compound; space group; case; method; remark; result
fcc Cu(111) / bcc Mo(110) junction; -; the lowest in energy of 3 small samples, listed from the bottom up, matched at 10:8 surface cells, strained by up to 0.9%, each crystal's close-packed rows turned from the last one's by 6°, with about 25% of the atoms exchanged at random between the two interfacial planes; RPBE; "the same calculation in r2SCAN missed its lab check; the mixing is imposed, and needn't be stable"; work of adhesion per unit area for Mo atop Cu, including the energy of reversing the intermixing 2.35 J/m²
InGaZnO₄ (amorphous, 6.9 surface OH per nm²); -; "F atom (bonded to W; accepting an H bond from O; one of 4 alike) of intact adsorbed WF6, coverage 0.86 per nm²"; PBEsol ΔSCF on r²SCAN+rVV10 geometries; "not checked against measurements; one small patch, and a learned potential made the glass; the surface is metastable, as it has a lower form; a bond of the surface opens"; F 1s BE shift (reference: F attached to W in WF₆ vapor) -3.55 eV
transition state of the gas-phase oxidative addition Ru(C2H5)Cp(CO) + NH3 → RuH(C2H5)(NH2)Cp(CO); -; singlet path; ωB97X-D3(BJ); -; "absolute value of the imaginary frequency 914 cm-1; Hirshfeld charge of the first reactant fragment 0.14 e"
monoclinic ZrO2; P21/c; vacancy of O next to a vacancy of Zr, charge -1, spin 1/2, on the O site with 3 Zr at a mean 2.09 Å, about C1 symmetry, nucleus: O with 4 Zr at 2.16 to 2.29 Å, 2.76 Å from the atom with the most spin; HSE06; this charge is never the stable one; "¹⁷O isotropic hyperfine coupling constant -5.95 MHz; ¹⁷O axial hyperfine parameter b with A∥ = a + 2b -3.55 MHz; ¹⁷O quadrupole coupling constant -0.80 MHz; asymmetry parameter of the electric-field-gradient (EFG) tensor 0.50; ∫(ρ↑ − ρ↓) dV over the atom's Voronoi cell 0.018 electrons; site-projected net spin of s character (PAW sphere) 0.001 electrons"